Calculated properties

Q: What does HSE06 (relaxed in HSE06) give for the nitrogen-on-oxygen substitutional defect in InGaZnO$_4$ (amorphous) (remark: a learned potential made the glass; not checked against measurements, and a related check on crystals missed)?
A: The standard deviation σ of the site-resolved reaction energies for filling oxygen vacancies of charge 0 from ½N$_2$ to give defects of charge -1 with the Fermi level at the bottom of the conduction band is 0.42 eV and the standard deviation σ of the site-resolved reaction energies for filling oxygen vacancies of charge +2 from ½N$_2$ to give defects of charge -1 with the Fermi level at the bottom of the conduction band is 0.65 eV.

Task: estimate the HSE06 result for Cl on O's site in amorphous In-Ga oxide (In:Ga = 3:1) (remark: a learned potential made the glass; not checked against measurements; the sites that gave a value needn't be typical).
Answer: standard deviation σ of the site-resolved reaction energies for filling oxygen vacancies of charge 0 from ½Cl$_2$ to give defects of charge +1 with the Fermi level at the bottom of the conduction band 0.33 eV

Task: estimate the HISS result for Cl on O's site in amorphous In-Ga-Zn oxide (In:Ga:Zn = 4:2:3) (remark: a learned potential made the glass; not checked against measurements).
Answer: standard deviation σ of the site-resolved reaction energies for filling oxygen vacancies of charge 0 from ½Cl$_2$ to give defects of charge +1 with the Fermi level at the bottom of the conduction band 0.27 eV and standard deviation σ of the site-resolved reaction energies for filling oxygen vacancies of charge +2 from ½Cl$_2$ to give defects of charge +1 with the Fermi level at the bottom of the conduction band 0.46 eV

Q: What does DD-PBE0 give for substitutional F on the O site in amorphous In-Zn-O (In:Zn = 1:2) (remark: a learned potential made the glass; not checked against measurements)?
A: The standard deviation σ of the site-resolved reaction energies for filling oxygen vacancies of charge +2 from ½F$_2$ to give defects of charge +1 with the Fermi level at the bottom of the conduction band is 0.65 eV.

Q: What does HSE06 (relaxed in HSE06) give for substitutional N on the O site in amorphous In-Ga-O (In:Ga = 1:1) (remark: a learned potential made the glass; not checked against measurements, and a related check on crystals missed)?
A: The standard deviation σ of the site-resolved reaction energies for filling oxygen vacancies of charge 0 from ½N$_2$ to give defects of charge -1 with the Fermi level at the bottom of the conduction band is 0.55 eV and the standard deviation σ of the site-resolved reaction energies for filling oxygen vacancies of charge +2 from ½N$_2$ to give defects of charge -1 with the Fermi level at the bottom of the conduction band is 0.98 eV.

Task: estimate the HISS result for substitutional F on the O site in amorphous In-Zn-O (In:Zn = 1:1) (remark: a learned potential made the glass; not checked against measurements).
Answer: standard deviation σ of the site-resolved reaction energies for filling oxygen vacancies of charge +2 from ½F$_2$ to give defects of charge +1 with the Fermi level at the bottom of the conduction band 0.39 eV

Task: estimate the r2SCAN result for substitutional F on the O site in amorphous In-Zn-O (In:Zn = 5:1) (remark: a learned potential made the glass; not checked against measurements; the sites that gave a value needn't be typical).
Answer: standard deviation σ of the site-resolved reaction energies for filling oxygen vacancies of charge +2 from ½F$_2$ to give defects of charge +1 with the Fermi level at the bottom of the conduction band 0.50 eV and standard deviation σ of the site-resolved reaction energies for filling oxygen vacancies of charge 0 from ½F$_2$ to give defects of charge +1 with the Fermi level at the bottom of the conduction band 0.70 eV

Q: What does HSE06 give for the nitrogen-on-oxygen substitutional defect in Ga$_2$O$_3$ (amorphous) (remark: a learned potential made the glass; not checked against measurements, and a related check on crystals missed)?
A: The standard deviation σ of the site-resolved reaction energies for filling oxygen vacancies of charge 0 from ½N$_2$ to give defects of charge -1 with the Fermi level at the bottom of the conduction band is 0.49 eV and the standard deviation σ of the site-resolved reaction energies for filling oxygen vacancies of charge +2 from ½N$_2$ to give defects of charge -1 with the Fermi level at the bottom of the conduction band is 0.79 eV.